Simulation summary

formula & space group & case & theory & result \\
\hline
IrCo2Ag & R-3m & (11-20) surface, 4.0 Å film & r2SCAN & electronic DOS in a window of about ±0.2 eV centered on the Fermi energy 0.699 states/eV per atom; spin polarization P close to the Fermi level -36.71 %; maximum site-projected spin moment 2.129 Bohr magnetons \\
Mg₂La₃In(101) & P4/mmm & d_slab = 14.8 Å & optB86b-vdW & computed electronic band gap 0.00 eV \\
chalcopyrite CdGeAs₂ & - & point defect C_Ge, site fraction 1/8 & r2SCAN & lattice constant a 5.956 angstrom; cell parameter along the c axis 11.01 angstrom; mean dopant–neighbour distance over the 4 closest atoms 2.061 angstrom; change in cell volume per atom -3.536 % \\
Cs₂HfCl₄Br₂(110) & C2/m & d_slab = 12.7 Å & PBEsol & surface energy σ 0.10 J m⁻² \\